First-principles data

La<sub>2</sub>GdO<sub>3</sub> in P-3m1 | HSE | theoretical band gap 0.0 eV
K<sub>3</sub>Nd<sub>2</sub>AcTe<sub>6</sub> in C2/m | r2SCAN+rVV10 (remark: 4f levels left out) | theoretical band gap 1.7 eV
C<sub>6</sub>H<sub>5</sub>FN<sub>2</sub>O<sub>2</sub> in P2<sub>1</sub>/c | HSE | theoretical band gap 3.5 eV
TmMoO<sub>4</sub> in C2/c | HSE (remark: 4f levels left out) | theoretical band gap 1.5 eV
NpO2Cl in P21/m | r2SCAN+rVV10 | theoretical band gap 1.1 eV
Y<sub>2</sub>Pd<sub>6</sub>B in R-3m | r²SCAN | theoretical band gap 0.0 eV
SrFe<sub>3</sub>Si<sub>2</sub> in P6<sub>3</sub>/mmc | HSE | theoretical band gap 0.0 eV
Tl<sub>3</sub>TmSc<sub>2</sub>Se<sub>6</sub> in C2/m | HSE (remark: 4f levels left out) | theoretical band gap 1.2 eV
K<sub>3</sub>Zn<sub>2</sub>O<sub>4</sub> in C2/c | r²SCAN | theoretical band gap 0.0 eV
AgSnSbSe<sub>3</sub> in P2<sub>1</sub>/m | HSE | theoretical band gap 0.9 eV
V<sub>3</sub>C in Pnma | r²SCAN | theoretical band gap 0.0 eV
Sc<sub>2</sub>WO<sub>6</sub> in P4<sub>2</sub>/mnm | HSE | theoretical band gap 4.0 eV
Yb2MgRuO6 in R-3 | HSE | theoretical band gap 1.9 eV
NaTe<sub>6</sub> in C2/c | r2SCAN+rVV10 | theoretical band gap 0.0 eV
BaCm<sub>2</sub>Si<sub>2</sub>S<sub>8</sub> in Cc | r²SCAN | theoretical band gap 2.7 eV
RbAg<sub>2</sub>InBr<sub>6</sub> in R3 | HSE | theoretical band gap 2.3 eV
RbMoF<sub>4</sub> in P2<sub>1</sub>/c | r2SCAN+U | theoretical band gap 3.9 eV
Ca<sub>6</sub>Ag<sub>2</sub>NS in P2<sub>1</sub>/c | HSE | theoretical band gap 0.0 eV
Li<sub>2</sub>PtPoO<sub>6</sub> in Pnn2 | HSE | theoretical band gap 1.6 eV
TlCdInBr4 in P21/m | r2SCAN+rVV10 | theoretical band gap 2.8 eV
α-PbO2-type zinc fluoride | GW (G₀W₀@r2SCAN) | theoretical band gap 8.1 eV [measured: ZnF2 (P42/mnm): band gap 7.0 eV]
CsNaTcBr<sub>6</sub> in P-31c | r2SCAN+rVV10 | theoretical band gap 2.0 eV
copper(I) selenide in P42<sub>1</sub>2 | HSE | theoretical band gap 0.2 eV [measured: Cu2Se (phase not stated): band gap 1.23 eV]
LaIn<sub>5</sub>Al in P4/mmm | r²SCAN | theoretical band gap 0.0 eV